Computed values

a-SiO₂ with 4.1 surface OH sites per nm², etch step (*O)2Si(OH)2 + H2O(g) → (*O)Si(OH)3 + *OH (H2O breaking the Si-O back bond, with a neighbouring group of the surface as the proton's relay; once the site has reacted with 1 H2O), initial d(Si-O) = 1.62, 1.63, 1.63, 1.64 Å at the reacting Si, 1.64 Å bond broken, cell area 1.45 nm² | HSE06-D3(BJ)//r2SCAN+rVV10 with a CCSD(T) cluster correction (remark: r2SCAN+rVV10 missed its lab check on barriers; one patch of a glass that a learned potential made; one site of one small amorphous model; the surface is metastable, as it has a lower form) | intrinsic activation barrier (referenced to the adsorbed reactants): 2.47 eV | ETS (relative to separated reactants): 1.76 eV | back-reaction barrier: 1.93 eV
Si(100)-(2×1) surface with every surface dimer terminated by one F per atom, etch step F2(g) → F (on a further Si and a further Si) + F (on a further Si), with the surface's Si-Si parted (the first reaction of F2 near the Si-Ge back bond of (*Ge)SiF3; once the site has reacted with 2 F2; Ge in place of two of the site's Si neighbours), cell area 1.18 nm² | RPBE//r2SCAN+rVV10 (remark: r2SCAN+rVV10 missed its lab check on barriers; another bond may react more easily; the saddle may be that of another motion) | ΔE‡ relative to the adsorbed state: 0.20 eV | ETS relative to the separated reactants: 0.34 eV | transition-state energy relative to the final state, ETS − EFS: 5.08 eV | effective barrier, defined as the largest rise from any state to a later state: 0.34 eV
β-Si3N4(0001) with 6.0 NH2 and 6.0 NH per nm², etch step (*N)2(*NH)Si(NH2) + HF(g) + NH3(g) → (*N)2SiF(NH2)···*NH2 + NH3(g) (HF adding across the Si-N back bond (to *NH), with NH3 as the proton's relay), 1.50 nm² cell | HSE06-D3(BJ)//r2SCAN+rVV10 (remark: r2SCAN+rVV10 missed its lab check on barriers; a lower path may exist) | ΔE‡ relative to the adsorbed state: 1.56 eV | ETS relative to the separated reactants: 0.37 eV | reverse activation energy from an intermediate: 0.88 eV | largest cumulative energy rise from any state to a later one on the reaction and desorption pathway: 1.61 eV
clean 2×1 surface of pseudomorphic Si₀.₅Ge₀.₅(001) with the Si in-plane lattice parameter (in-plane strain −2.0%), reaction AsH3(g) → AsH2* + H* (dissociative adsorption; AsH2 goes to the Ge atom and H to the Si atom) at the two atoms of one dimer (bare Si and bare Ge), surface supercell of 2.36 nm² | r2SCAN+rVV10 (remark: this method missed its lab check on barriers; a higher saddle may lie on the way; one random arrangement of the alloy; the adsorbed state is at another site) | transition-state energy relative to the adsorbed state: 1.20 eV
amorphous TiO₂ film surface with an areal OH density of 4.1/nm², reaction O-H* + MoOF4 → O-MoOF3* + HF, supercell area of 1.46 nm² | HSE06-D3(BJ)//r2SCAN+rVV10 (remark: r2SCAN+rVV10 missed its lab check on barriers; one patch of a glass that a learned potential made) | ΔE‡ (from the adsorbed state): 0.59 eV | apparent activation energy relative to the separated reactants: -0.79 eV
amorphous HfO2 with 6.7 OH per nm², reaction HfCp2Me2 → Hf(C5H5)2Me* + Me* (HfCp2Me2 = bis(cyclopentadienyl)dimethylhafnium), 1.19 nm² cell | ωB97M-V//r2SCAN+rVV10 (remark: r2SCAN+rVV10 missed its lab check on barriers; a lower path may exist; one patch of a glass that a learned potential made) | ΔE‡ (from the adsorbed state): 1.31 eV | apparent activation energy relative to the separated reactants: 0.00 eV
Si(001)-2×1 with H background coverage around the reaction site and one As surface atom at the nearest like site not bonded to that site, reaction SiHCl3(g) → SiHCl2* + Cl* (dissociative adsorption) at the two atoms of one dimer (bare Si and bare Si), hydrogen-free arsenic atom, 2.36 nm² lateral cell | r2SCAN+rVV10 (remark: this method missed its lab check on barriers) | transition-state energy relative to the adsorbed state: 0.19 eV | TS energy vs. separated reactants: -0.19 eV | reverse barrier height Eb,rev: 2.24 eV | energetic span of the reaction path (largest rise from any state to a later one): 0.19 eV
clean InP (110), reaction Al (adatom) + In (top layer) → Al (top layer) + In (adatom) (an adatom's exchange into the top layer), surface supercell of 1.47 nm² | r2SCAN+rVV10 (remark: not checked against measurements) | barrier height: 0.81 eV | reverse activation energy from an intermediate: 1.75 eV
amorphous Al2O3 with 7.2 OH per nm², reaction APTES → C9H22NO3Si* + H* (by N-H scission; APTES = (3-aminopropyl)triethoxysilane), 1.11 nm² cell | r2SCAN+rVV10 (remark: this method missed its lab check on barriers; crowded by its periodic images; one patch of a glass that a learned potential made; the slab has a lower form) | ΔE‡ (from the adsorbed state): 1.57 eV | apparent activation energy relative to the separated reactants: -0.75 eV